Calculated properties

Na2CdSn [P63/mmc], DFT-r2SCAN optimised crystal structure | LAK + Boltzmann transport with a constant mean free path (remark: not checked against measurements; its Fermi surface is small, so slight doping could change this greatly) | three-axis-averaged transverse orbital Δρ/ρ(0) at Bℓ = 100 T nm (ℓ the mean free path) 8.3 % | three-axis-averaged transverse orbital Δρ/ρ(0) at Bℓ = 1000 T nm (ℓ the mean free path) 230 % | three-axis-averaged longitudinal orbital magnetoresistance at Bλ = 100 T·nm 0.28 % | three-axis-averaged longitudinal orbital magnetoresistance at Bλ = 1000 T·nm 4.0 %
Ga2O3 with an amorphous structure, Ga atom (bonded to 5 O; to 4 O without the defect; 3.95 Å from the defect) at an O vacancy (charge 0; the missing O was bonded to 3 Ga; nearest metals Ga at 1.5 Å, Ga at 1.7 Å, Ga at 2.2 Å, Ga at 3.3 Å and Ga at 3.5 Å) | DFT-r2SCAN (remark: not checked against measurements; a learned potential made the glass; with the core hole its sign may differ) | Ga 1s XPS binding energy shift (initial-state approximation) referenced to the mean of all Ga sites in the defect-free film 0.34 eV | defect-induced initial-state shift in the Ga 1s binding energy of the same atom 0.10 eV
ordered Hf0.5Zr0.5O2 [Pc], W–vacancy complex (W_Hf–Vac_Zr), polar orthorhombic phase, Hf and Zr in alternate (001) planes, charge -2, atom: O with 1 W at 1.83 Å, 1 Hf at 2.34 Å and 1 Zr at 2.39 Å, 1.8 Å from the defect | DFT-r2SCAN | ground-state Bader charge of O -1.15 e | shift in the QTAIM atomic charge of O from its value in the defect-free crystal 0.17 e
amorphous SiO2 with 4.1 OH/nm², reaction O-H* + Hf(MeCp)2Me(OMe) → O-Hf(MeCp)2(OMe)* + CH4 (Hf(MeCp)2Me(OMe) = methoxo(methyl)bis(methylcyclopentadienyl)hafnium) at a full inhibitor layer of trimethoxy(propyl)silane (bound by Si(nPr)(OMe)3 + H* → SiC5H13O2* + CH4O; 2.8 per nm²), less one molecule per cell,, simulation cell cross-section 1.45 nm² | optB88-vdW//r2SCAN+rVV10 (remark: not checked against measurements; an unconfirmed saddle; one patch of a glass that a learned potential made; the slab has a lower form) | transition-state energy relative to the separated reactants -0.06 eV | activation barrier relative to the adsorbed state 1.14 eV | transition-state destabilization by the inhibitor (positive if raised), inhibited minus uninhibited surface at their respective best sites 1.00 eV
gaseous PtCl(CO)2, name: dicarbonylchloroplatinum | ωB97M-V//ωB97X-D3(BJ) (remark: not checked against measurements) | IP_vert 8.74 eV | adiabatic ionisation energy 8.43 eV | EA (vertical) 2.23 eV | electron affinity (adiabatic) 2.99 eV | anion vertical detachment energy 3.87 eV
wurtzite ZnO, (0001) film at +1% biaxial strain, lowest unconstrained path found for polarization reversal in 48 formula units | DFT (LDA) (remark: not checked against measurements) | switching barrier Eb 64.1 meV per formula unit
the reaction SiF2CH3* → SiFCH3* + F* on Ni/Si-terminated NiSi(111) | harmonic transition-state theory on r2SCAN+rVV10//rev-vdW-DF2 (remark: the same calculation in rev-vdW-DF2 missed its lab check on barriers) | log10 k_fwd (s⁻¹) at 200 °C 6.2 | log10 k_fwd (s⁻¹) at 300 °C 7.3 | log10 k_fwd (s⁻¹) at 400 °C 8.0 | log10 of the reverse reaction rate per site in s⁻¹ at unit coverages and 300 °C 3.9
wurtzite ZnO with Hf on 4.17% of the cation sites and compensating vacancies on 4.17% of the cation sites, stress-free, one quasi-random Zn44Hf2O48 cell, single domain | r2SCAN+rVV10 | e33^clamped-ion -0.60 C/m² | e33^int 1.84 C/m² | unrelaxed-ion elastic constant C33 306 GPa
three-coordinated Si defect (2 × Si, 1 × O neighbors) near the interface of Si(001) with Al2O3, 0.6 Å into the Si from interface 1, the upper (001) face of Si against Al2O3, total charge 0, reaction: Si-H + H′2 → Si-H′ + HH′ | DFT-HSE06 (remark: one path at one site in one model; this method missed its lab check) | activation barrier in the forward direction 2.10 eV | reverse barrier 2.10 eV | reaction energy 0.00 eV
fluorine–tin neutral-atom pair in isolation, lowest-energy electronic solution found, head-on encounter, energy as ECM | scalar-relativistic r2SCAN (remark: not checked against measurements) | minimum approach distance at an energy of 1000 eV 0.483 Å | minimum approach distance at an energy of 3000 eV 0.3149 Å
single Pt adatom on a defect-free, free-standing h-BN monolayer | rev-vdW-DF2 on r2SCAN+rVV10 geometries (remark: not checked against measurements) | activation energy for penetration of the sheet from the site where it lands 5.51 eV
bare W(110), methoxo(methyl)bis(methylcyclopentadienyl)hafnium adsorbed on a full inhibitor layer of pyridine (bound by pyridine → C5H4N* + ½ H2; 4.7 per nm²), 1.48 nm² cell | optB88-vdW//r2SCAN+rVV10 (remark: not checked against measurements) | energy of molecular adsorption, with negative values meaning bound -0.88 eV